Calculated properties

| compound | case | functional | remark | net spin on the atom (in its Voronoi cell) [electrons] |
|---|---|---|---|---|
| 4H-SiC | nitrogen–oxygen complex (N(C)–O(C)), 4H polytype, charge 0, spin 1/2, on the hexagonal site of C and the quasi-cubic site of C, about Cs symmetry, nucleus: Si with 4 C at 1.87 to 1.90 Å, 3.1 Å from the atom with the most spin, mean of 2 alike | DD-PBE0 on HSE06 geometries | this charge is never the stable one | 0.011 |